Simulation summary

When MoYF₆ [R3̄, No. 148] is calculated with r2SCAN+U, with faces that a learned potential relaxed and DFT didn't, the E_f (5 nm NP, from slabs relaxed by MLIP, not DFT) is -3.478 eV atom⁻¹.